We ran PET-OMAD-S (machine-learned potential) on Hf2V3Rh in R-3m, No. 166 and found that its formation energy is -0.30 eV per atom.
We ran optB88-vdW on NbZn2Sn in P4/mmm, No. 123 and found that its formation energy is 0.03 eV per atom.
We ran PBEsol on Pb2Cd3SnTe6 in P3m1, No. 156 and found that its formation energy is -0.30 eV per atom.
We ran r2SCAN+SOC on Zr2AgAuZn4 in Amm2 (remark: doubtful: it includes the strain energy of another functional's geometry) and found that its formation energy is -0.32 eV per atom.
We ran MS2 on CdSiCl6 in R-3 and found that its formation energy is -0.99 eV per atom.
When PNO2F6 in C2/m, No. 12 is calculated with r2SCAN+D3(BJ) (remark: doubtful: it includes the strain energy of another functional's geometry), the formation energy is -1.92 eV per atom.
We ran r2SCAN on MnNi7 in Im-3m, No. 229 and found that its formation energy is 0.01 eV per atom.
We ran r2SCAN on Ta2NbGe3C6 in P3m1 and found that its formation energy is 0.23 eV per atom.
When PS3F in Pc, No. 7 is calculated with PBEsol+D3(BJ) (remark: doubtful: it includes the strain energy of another functional's geometry), the formation energy is -0.71 eV per atom.
When TaAsTe in P4/nmm, No. 129 is calculated with HSE06 (remark: doubtful: it includes the strain energy of another functional's geometry), the formation energy is -0.18 eV per atom.
We ran PET-OMAD-S (machine-learned potential) on ordered SrMgZn0.5Hg1.5Si2 in P1, No. 1 (remark: doubtful) and found that its formation energy is -0.24 eV per atom.
When Nb2Se in P4/nmm, No. 129 is calculated with r2SCAN+D3(BJ), the formation energy is -0.63 eV per atom.
We ran LDA on BaBi in P-6m2, No. 187 and found that its formation energy is -0.90 eV per atom.
When ScRh4In3 in Pmmm, No. 47 is calculated with SCAN (remark: doubtful: it includes the strain energy of another functional's geometry), the formation energy is -0.68 eV per atom.
When TaTi2Mo3 in I4/mmm, No. 139 is calculated with HSE06, the formation energy is -0.02 eV per atom.
We ran LDA on ScTiTaO6 in P-31c, No. 163 (remark: doubtful: it includes the strain energy of another functional's geometry) and found that its formation energy is -3.48 eV per atom.
When TaPt4SSe9 in P3m1, No. 156 is calculated with r2SCAN+rVV10, the formation energy is -0.55 eV per atom.
We ran PBEsol on SrLaPSe in R3m, No. 160 and found that its formation energy is -1.76 eV per atom.
When Al2Ge2O7 in C2/c, No. 15 is calculated with PBEsol+D3 (remark: doubtful: it includes the strain energy of another functional's geometry), the formation energy is -2.25 eV per atom.
We ran HSE06 on Ta2NbGa2 in P4/mbm, No. 127 and found that its formation energy is -0.40 eV per atom.
We ran LDA on ferruccite (NaBF4) in Cmcm, No. 63 and found that its formation energy is -3.13 eV per atom. In the lab, it shows a formation enthalpy of -1844.7 kJ/mol (298 K).
When La6FeCoSn2 in I4mm, No. 107 is calculated with SevenNet-l3i5 (machine-learned potential) (remark: doubtful), the formation energy is -0.38 eV per atom.
When RbFeO6I in P312, No. 149 is calculated with SCAN (remark: doubtful: it includes the strain energy of another functional's geometry), the formation energy is -1.15 eV per atom.
When Cu2SiSeS2 in Cc, No. 9 is calculated with AM05 (remark: doubtful: it includes the strain energy of another functional's geometry), the formation energy is -0.36 eV per atom.
We ran SevenNet-0 (machine-learned potential) on BaSrAg2BiSb in Imm2, No. 44 and found that its formation energy is -0.71 eV per atom.
When IrO3 in R-3c, No. 167 is calculated with PBEsol, the formation energy is -0.63 eV per atom.
When MnFe7 in I4/mmm, No. 139 is calculated with PET-OMat-S (machine-learned potential), the formation energy is 0.03 eV per atom.
We ran PBEsol on H8Co3P2O12 in P21/c, No. 14 and found that its formation energy is -1.34 eV per atom.
We ran PBEsol on PtCoNiSi6 in Imm2, No. 44 and found that its formation energy is -0.53 eV per atom.
We ran rev-vdW-DF2 on BaAs2F8 in C2/m and found that its formation energy is -2.61 eV per atom.
When ordered Mg0.5Zn0.5S0.75Se0.25 in P3m1, No. 156 is calculated with PET-MAD-S 1.6 (machine-learned potential), the formation energy is -1.29 eV per atom.
We ran SevenNet-l3i5 (machine-learned potential) on NaLiHfTeO6 in R3, No. 146 and found that its formation energy is -2.09 eV per atom.